transition-state theory on optB88-vdW//r²SCAN+rVV10 (no better than guessing on published processes) gives the initial uptake of MoO2Cl2 with no inhibitor on Co(0001) covered by a full monolayer of H in fcc hollows, compared with amorphous HfO2 at 6.7 OH nm⁻² (gas-phase precursor at a pressure of 10 Pa) (remark: r2SCAN+rVV10 missed its lab check on sticking probabilities; first steps on ideal surfaces, not a film's selectivity; one patch of a glass that a learned potential made; the limits are for a further step that takes 1 s or no time; this approach missed its lab check on selectivity) a lower limit of log10 of the uptake rate on hydrogen-covered cobalt over that on HfO2 at 250 °C of -25.5, a lower limit of log10 of the uptake rate on hydrogen-covered cobalt over that on HfO2 at 400 °C of -23.4, a lower limit of log10 of the uptake rate on hydrogen-covered cobalt over that on HfO2 at 550 °C of -22.0, an upper limit of the log₁₀ uptake-rate ratio, H-covered Co to HfO2, at 250 °C of -14.3, an upper limit of the log₁₀ uptake-rate ratio, H-covered Co to HfO2, at 400 °C of -11.8 and an upper limit of the log₁₀ uptake-rate ratio, H-covered Co to HfO2, at 550 °C of -10.1.